Calculated properties

M'-type YTaO₄, (010) in-plane biaxial strain of -1.5%; DFT (r2SCAN); minimum optical phonon frequency ω_min at the Γ point (imaginary modes negative): 121.9 cm⁻¹; ε_∞ (isotropic average): 4.303; directionally averaged long-wavelength refractive index: 2.074
Ti3 W2 [R3̄m]; SevenNet-0 (machine-learned potential); minimum optical phonon frequency ω_min at the Γ point (imaginary modes negative): 62.57 cm⁻¹
Ba1 Ni1 Sn3 [I4mm], +2% biaxial strain in (001), no Poisson relaxation; DFT (r2SCAN); minimum optical phonon frequency ω_min at the Γ point (imaginary modes negative): 74.09 cm⁻¹
TiCo3Ga4 [P4/mmm]; DFT (PBEsol); minimum optical phonon frequency ω_min at the Γ point (imaginary modes negative): 91.92 cm⁻¹